Computed values

With DFT (LDA), we obtain for TaWTe8 in P422 a DOS near EF (about ±0.2 eV) of 0.387 states/eV per atom.
With r2SCAN+rVV10, we obtain for ordered MgS0.25Se0.25Te0.5 in Amm2 (remark: doubtful: it includes the strain energy of another functional's geometry) an E − E(Pmm2 ordering) of 5.997 meV/atom.
Calculations on fct CoPt with MEAM (force field) yield a ΔE relative to the CuPt-type structure of -52.50 meV/atom.
Calculations on Zr2Ta3C5 in R-3m with DFT (PBEsol) yield a formation energy of -0.79 eV/atom.
With DFT (PBE), we obtain for Pd3Ni5Si8 in Pm a DOS near EF (about ±0.4 eV) of 0.302 states/eV per atom.
With DFT (PBEsol), we obtain for ordered Ga0.5Al0.5 in R-3m ((0001) biaxial strain, ε = -1%) (remark: doubtful: the k-mesh, or the interpolation on it, may be too coarse) a strain energy per atom of 1.286 meV/atom and a mean in-plane stress (negative in compression) of -0.327 GPa.
Calculations on MoVS2Te2 in P3m1 (under uniaxial strain of -1.5% in the [1-100] direction) with PBE+D3(BJ) yield an atomic volume of 20.2 Å3/atom.
Calculations on ScTaO4 in P-4m2 (at 4 GPa) with DFT (PBE) yield an atomic volume of 10.5 Å3/atom.
Calculations on CdHg4ZnS6 in Cm with PET-OMat-S (machine-learned potential) yield a shear modulus (VRH average) of 18.83 GPa, an E_Hill of 50.40 GPa, a ν (Hill average) of 0.338, a longitudinal sound velocity vl (polycrystalline) of 3.486 km/s, a speed of sound (shear waves, polycrystal) of 1.723 km/s and a Debye temperature from elastic constants of 195.4 K.
With PW91, we obtain for BaPbRu2O6 in Imm2 (remark: doubtful: it includes the strain energy of another functional's geometry) a formation energy of -1.40 eV/atom.
With PBE+U, we obtain for SrSbFeMnO6 in R3 a magnetization M of 0.80 μB/atom.
Calculations on LiCuO2 in R-3m with DFT (PBEsol) (remark: not the ground state) yield a formation energy of -1.08 eV/atom.